{"compound": "hexagonal InGaSe2", "space_group": "P63mc", "method": "HSE06+D3", "mean atomic volume [Å³/atom]": 25.9}
{"compound": "MnRuAl3", "space_group": "P4mm", "method": "r2SCAN", "mean atomic volume [Å³/atom]": 13.8}
{"compound": "rhombohedral Sn2Te5", "space_group": "R-3m", "method": "vdW-DF-cx", "mean atomic volume [Å³/atom]": 31.6}
{"compound": "orthorhombic LaSi3N5", "space_group": "P212121", "method": "r2SCAN", "mean atomic volume [Å³/atom]": 11.9}
{"compound": "hexagonal RbTaS2", "space_group": "P63/mmc", "method": "r2SCAN", "mean atomic volume [Å³/atom]": 20.9}
{"compound": "Mg6NbO8", "space_group": "Cmme", "method": "r2SCAN", "mean atomic volume [Å³/atom]": 10.2}
{"compound": "cubic GeSi4Se6", "space_group": "F-43m", "method": "r2SCAN", "mean atomic volume [Å³/atom]": 27.5}
{"compound": "hexagonal Hf3Al3C5", "space_group": "P63/mmc", "method": "r2SCAN", "mean atomic volume [Å³/atom]": 11.9}
{"compound": "LaAgTi2O6", "space_group": "R32", "method": "r2SCAN", "mean atomic volume [Å³/atom]": 11.7}
{"compound": "orthorhombic GeSi3C4", "space_group": "Pmn21", "method": "HSEsol", "mean atomic volume [Å³/atom]": 10.5}
{"compound": "monoclinic Rb2MgGeTe4", "space_group": "C2", "method": "r2SCAN+rVV10", "mean atomic volume [Å³/atom]": 38.3}
{"compound": "cubic LiTi3Pd2O", "space_group": "Fd-3m", "method": "r2SCAN", "mean atomic volume [Å³/atom]": 13.3}